Calculated properties

PBE+D3(BJ) run on HfSTe (space group P63mc), sheet, 4 layers finished: mean distance to the closest neighbouring atom = 2.664 angstrom, out-of-plane distance between the outermost atoms = 22.91 angstrom, average layer spacing d_avg = 6.500 angstrom
r2SCAN meta-GGA run on BiNa₃O₄ (100) (space group I4̄2m, No. 121), 5.2 Å thick film finished: mean distance to the closest neighbouring atom = 2.067 angstrom, film thickness (nucleus to nucleus) = 4.239 angstrom, shortest interatomic distance = 1.974 angstrom
DFT (PBE) run on Pd (palladium), (110) face, 8.4 Å thick film finished: mean distance to the closest neighbouring atom = 2.720 angstrom, film thickness (nucleus to nucleus) = 6.810 angstrom, shortest interatomic distance = 2.716 angstrom
DFT (PBEsol) run on CrTiN₂ (110) (space group P4/mmm, No. 123), 4.2 Å thick film finished: mean distance to the closest neighbouring atom = 1.971 angstrom, film thickness (nucleus to nucleus) = 2.283 angstrom, shortest interatomic distance = 1.953 angstrom